First-principles data

Q: What does r²SCAN+rVV10 give for the (10-17) surface of Sb4Te3Se3 (R3m)?
A: The surface energy γ is 0.41 J/m^2.

Q: What does r2SCAN give for Sr3CaMn2O8 (#99)?
A: The largest atomic magnetic moment is 2.41 μ_B, the magnetization is 0.00 T and the energy gain of the FM state over the most stable alternative spin configuration is -73 meV per magnetic atom.